First-principles data

| compound | space group | case | theory | remark | result |
|---|---|---|---|---|---|
| WMo5Al2 | P-4m2 | Mn substituting for W, 1 in 4 | SevenNet-0 (machine-learned potential) | - | substitution energy 0.28 eV |
| NiCoZr₂Sb₂ | Fdd2, No. 43 | Pt-for-Co substitution (PtCo), 1 in 4 | PBEsol | - | substitution energy 0.16 eV |
| Au₂TlRbI₄(010) surface | I222, No. 23 | 8.5 Å film | SCAN+rVV10 | doubtful: it includes the strain energy of another functional's geometry | surface energy 0.16 J/m² |
| Ga3AlP2Sb2 | Pm | - | PBEsol | - | theoretical band gap 0.00 eV |